Calculated properties

compound & space group & method & result \\
\hline
pyrite-type zinc disulfide & - & r2SCAN meta-GGA & mean on-site interatomic force constant (IFC) for Zn 58 N/m; mean on-site interatomic force constant (IFC) for S 158 N/m \\
Zr3Al4C6 & R-3m & r2SCAN meta-GGA & mean on-site interatomic force constant (IFC) for Zr 256 N/m; mean on-site interatomic force constant (IFC) for Al 247 N/m; mean on-site interatomic force constant (IFC) for C 247 N/m \\
CrTeS$_{4}$ & P2/m & r2SCAN+rVV10 & mean on-site interatomic force constant (IFC) for Cr 192 N/m; mean on-site interatomic force constant (IFC) for Te 179 N/m; mean on-site interatomic force constant (IFC) for S 114 N/m \\
MnSbSe$_{4}$ & C2/m & r2SCAN+rVV10 & mean on-site interatomic force constant (IFC) for Mn 160 N/m; mean on-site interatomic force constant (IFC) for Sb 139 N/m; mean on-site interatomic force constant (IFC) for Se 94 N/m \\
MgGaF$_{6}$ & Fm$\bar{3}$m & r2SCAN meta-GGA & mean on-site interatomic force constant (IFC) for Mg 145 N/m; mean on-site interatomic force constant (IFC) for Ga 237 N/m; mean on-site interatomic force constant (IFC) for F 112 N/m \\
FeSb$_{2}$Se$_{4}$ & C2/m & r2SCAN+rVV10 & mean on-site interatomic force constant (IFC) for Fe 70 N/m; mean on-site interatomic force constant (IFC) for Sb 96 N/m; mean on-site interatomic force constant (IFC) for Se 87 N/m \\
Ti2In5 & P4/mbm & r2SCAN meta-GGA & mean on-site interatomic force constant (IFC) for Ti 108 N/m; mean on-site interatomic force constant (IFC) for In 92 N/m \\
trinickel silicide & Pm$\bar{3}$m & r2SCAN meta-GGA & mean on-site interatomic force constant (IFC) for Ni 185 N/m; mean on-site interatomic force constant (IFC) for Si 131 N/m \\
rubidium tetracyanoplatinate & Imma & r2SCAN meta-GGA & mean on-site interatomic force constant (IFC) for Rb 27 N/m; mean on-site interatomic force constant (IFC) for Pt 430 N/m; mean on-site interatomic force constant (IFC) for C 740 N/m; mean on-site interatomic force constant (IFC) for N 620 N/m \\
FeVF$_{6}$ & R$\bar{3}$ & r2SCAN+U & mean on-site interatomic force constant (IFC) for Fe 303 N/m; mean on-site interatomic force constant (IFC) for V 389 N/m; mean on-site interatomic force constant (IFC) for F 124 N/m \\
strontium trisulfide & Aea2 & r2SCAN+rVV10 & mean on-site interatomic force constant (IFC) for Sr 75 N/m; mean on-site interatomic force constant (IFC) for S 136 N/m \\
Mn6Ni16Si7 & Fm-3m & r2SCAN meta-GGA & mean on-site interatomic force constant (IFC) for Mn 88 N/m; mean on-site interatomic force constant (IFC) for Ni 176 N/m; mean on-site interatomic force constant (IFC) for Si 202 N/m \\
Cu(IO3)(OH) & Pnma & r2SCAN+rVV10 & mean on-site interatomic force constant (IFC) for Cu 226 N/m; mean on-site interatomic force constant (IFC) for H 244 N/m; mean on-site interatomic force constant (IFC) for I 558 N/m; mean on-site interatomic force constant (IFC) for O 256 N/m \\
K2Cd(CO3)2 & R-3m & r2SCAN meta-GGA & mean on-site interatomic force constant (IFC) for K 50 N/m; mean on-site interatomic force constant (IFC) for Cd 140 N/m; mean on-site interatomic force constant (IFC) for C 856 N/m; mean on-site interatomic force constant (IFC) for O 366 N/m \\
ScIr$_{3}$Si$_{7}$ & R$\bar{3}$c & r2SCAN meta-GGA & mean on-site interatomic force constant (IFC) for Sc 74 N/m; mean on-site interatomic force constant (IFC) for Ir 312 N/m; mean on-site interatomic force constant (IFC) for Si 185 N/m \\
MnFeTi$_{2}$O$_{6}$ & P1 & r2SCAN+U & mean on-site interatomic force constant (IFC) for Mn 137 N/m; mean on-site interatomic force constant (IFC) for Fe 145 N/m; mean on-site interatomic force constant (IFC) for Ti 366 N/m; mean on-site interatomic force constant (IFC) for O 198 N/m \\
Ca$_{2}$GaAlO$_{5}$ & Ima2 & r2SCAN meta-GGA & mean on-site interatomic force constant (IFC) for Ca 156 N/m; mean on-site interatomic force constant (IFC) for Ga 373 N/m; mean on-site interatomic force constant (IFC) for Al 289 N/m; mean on-site interatomic force constant (IFC) for O 215 N/m \\
dmitryivanovite (monocalcium aluminate) & - & r2SCAN meta-GGA & mean on-site interatomic force constant (IFC) for Ca 116 N/m; mean on-site interatomic force constant (IFC) for Al 469 N/m; mean on-site interatomic force constant (IFC) for O 275 N/m \\
RuGa2 & Fddd & r2SCAN meta-GGA & mean on-site interatomic force constant (IFC) for Ru 211 N/m; mean on-site interatomic force constant (IFC) for Ga 148 N/m \\
LaCuFeO$_{4}$(O$_{2}$) & P1 & r2SCAN+U & mean on-site interatomic force constant (IFC) for La 184 N/m; mean on-site interatomic force constant (IFC) for Cu 371 N/m; mean on-site interatomic force constant (IFC) for Fe 273 N/m; mean on-site interatomic force constant (IFC) for O 214 N/m \\
BaMn2(P2O7)2 & P-1 & r2SCAN+U & mean on-site interatomic force constant (IFC) for Ba 80 N/m; mean on-site interatomic force constant (IFC) for Mn 328 N/m; mean on-site interatomic force constant (IFC) for P 997 N/m; mean on-site interatomic force constant (IFC) for O 359 N/m \\
Ba$_{3}$Al(BO$_{3}$)$_{3}$ & R$\bar{3}$ & r2SCAN meta-GGA & mean on-site interatomic force constant (IFC) for Ba 119 N/m; mean on-site interatomic force constant (IFC) for Al 263 N/m; mean on-site interatomic force constant (IFC) for B 599 N/m; mean on-site interatomic force constant (IFC) for O 301 N/m \\
NbS$_{2}$Cl$_{2}$ & C2/m & r2SCAN+rVV10 & mean on-site interatomic force constant (IFC) for Nb 362 N/m; mean on-site interatomic force constant (IFC) for S 211 N/m; mean on-site interatomic force constant (IFC) for Cl 95 N/m \\
MnNbVO$_{6}$ & Cm & r2SCAN+U & mean on-site interatomic force constant (IFC) for Mn 109 N/m; mean on-site interatomic force constant (IFC) for Nb 609 N/m; mean on-site interatomic force constant (IFC) for V 551 N/m; mean on-site interatomic force constant (IFC) for O 232 N/m \\